DFT results

PET-OMat-S (machine-learned potential) gives Pd4RuCo3Si4 [#121] (remark: doubtful: the cell and its end members may not have kept one structure) a ΔH_mix relative to CoPdSi (P4/nmm) and RuPdSi (P4/nmm) of 4.080 meV/atom.